Calculated properties

DFT-HSE06 predicts that Rb₃WF₈ in Cmc2₁ has a largest magnitude of the magnetisation integrated over one W-centred atomic sphere of 0.48 μB. DFT-HSE06 predicts that YPt₃Sb in I4mm has a computed band-gap energy (incl. SOC) of 0.00 eV. r²SCAN+rVV10 shifted to the HSE06 gap gives C₈H₁₈O₁₂U in P-1 a refractive index n (λ → ∞) of 1.59, an ε_inf of 2.52, an optical constant n at 589 nm of 1.60, a long-wavelength birefringence of 0.078, a birefringence at 589 nm of 0.081 and a V-number of 54. r²SCAN+rVV10 gives Rb2Ag2SeS in Amm2 a formation energy per atom of -0.74 eV per atom. DFT-r2SCAN gives Mg₆Zn₅Ga in Cmmm a mean net atomic charge of Mg from Bader analysis of 1.54 e, a mean net atomic charge of Zn from Bader analysis of -1.51 e and a mean net atomic charge of Ga from Bader analysis of -1.73 e. r²SCAN+U gives MnSiF₆ in P2₁/c a shear modulus of 28.3 GPa, a modulus of elasticity of 63.4 GPa, a Poisson's ratio (μ) of 0.12, a density ρ of 3.33 g/cc, a bulk modulus (K) of 26.7 GPa and a universal elastic anisotropy index of 3.3. DFT-r2SCAN gives Li₂Sn₅ in P4/mbm a DOS(EF) of 0.38 per eV per atom. r²SCAN+rVV10 gives MgMnGa₄Se₈ in P-4 an electron effective mass mn* (density of states) of 0.36 m₀, a conduction band effective density of states Nc at room temperature of 5.4e+18 cm⁻³, a gap to the next-higher conduction band in the same spin channel of 0.17 eV, an effective mass of holes of 2.8 m₀, a mdh* of 4.7 m₀ and an effective density of states in the valence band at room temperature of 2.6e+20 cm⁻³. DFT-r2SCAN predicts that NaBaAgH4 in P3m1 has an electron effective mass mn* (density of states) of 2.1 m₀, a conduction band effective density of states Nc at room temperature of 7.7e+19 cm⁻³, an E_CB2 − E_CB1 of 0.21 eV, an effective mass of holes of 1.3 m₀, a mdh* of 3.3 m₀ and an effective density of states in the valence band at room temperature of 1.5e+20 cm⁻³. r²SCAN+U+rVV10 gives CsFeCl₄ in Pnma a shortest Fe–Cl bond length of 2.20 Å and a shortest Cs–Cl bond length of 3.50 Å. DFT-r2SCAN gives MgIrNbO6 in P42nm an electron eff. mass (ab plane) of 3.8 m₀. r²SCAN+rVV10 gives RbTlGa₂Cl₈ in R-3 a computed band gap of 5.08 eV. DFT-r2SCAN predicts that Y₄Pt₂Zn in R-3m has a compression modulus of 84 GPa. DFT-HSE06 predicts that Li6CuO4 in P42/nmc has a computed smallest direct band-gap energy Eg,dir of 3.27 eV. r²SCAN+U predicts that NaCrTiO4 in Imma has a formation energy per atom of -2.67 eV per atom. DFT-r2SCAN predicts that Ca2Rh3PtGe4 in P-4m2 has a width of the photon-energy range with hyperbolic dispersion of 0.00 eV and an interband ε2 averaged over 800–2500 nm of 45. DFT-r2SCAN predicts that TiRu₄Si₃ in Pmmm has a L* (CIELAB colour) of 75, a redness (a*) of 0.00, a color parameter b* of -1 and a CIELAB chroma C* of 1. DFT-r2SCAN predicts that Tm₂RuB₆ in Pbam has a formation energy per atom of -0.81 eV per atom. r²SCAN+rVV10 gives C₁₃H₁₅F₃N₂OS in P2₁ a splitting of the top two valence bands of 0.00 eV. r²SCAN+U gives Co₃(AsO₄)₂ in P2₁/c an energy above hull (E_hull) of 10 meV atom⁻¹ and a density ρ of 4.89 g/cc. In experiments on Co3(AsO4)2 (P21/c), the density is 5.2 g/cm³ (single crystal, X-ray density, X-ray diffraction). r²SCAN+rVV10 predicts that K₃Nd₃P₄S₁₆ in C2/c has a conduction-band effective mass of 4.00 m₀. r²SCAN+rVV10 gives In₂ZrF₆ in P-3m1 an average Bader volume of In of 30.0 Å^3, an average Bader volume of Zr of 9.9 Å^3 and an average Bader volume of F of 17.1 Å^3. DFT-r2SCAN predicts that Sc3Rh3GeAs2 in P-62m has a σ_abs/V for a small spherical nanoparticle in water at λ = 400–700 nm of 12 μm²/μm³ and a σ_abs/V for a small spherical nanoparticle in water at λ = 700–1350 nm of 5.8 μm²/μm³. DFT-r2SCAN gives BaTiRuP2 in I-4m2 a L* (CIELAB colour) of 69, a redness (a*) of 5, a color parameter b* of 3 and a CIELAB chroma C* of 6.